Computed values

[r²SCAN] ZnTlN3O6 (R3), on the lattice of CdTlN3O6 (remark: doubtful): hole mass (harmonic mean over directions) = 1.620 m_e
[r²SCAN] Ca₃PdCu (P2₁/m, No. 11): lattice constant a = 7.905 Å, lattice constant b = 4.227 Å, lattice constant c = 8.348 Å, density = 3.702 g/cm³, mean distance to the nearest neighbour = 2.880 Å, β of the conventional cell = 111.0 °
[r²SCAN] In₃B₂Sb₅ (C2/m, No. 12): density of states within about 0.2 eV of the Fermi level = 0.390 states/eV per atom
[rev-vdW-DF2] SiP₂O₆F₂ (P3̄, No. 147), biaxially strained by +1.5% in the (0001) plane, cell otherwise fixed: energy relative to the unstrained cell = 1.624 meV/atom, mean in-plane stress, positive in tension = 2.168 GPa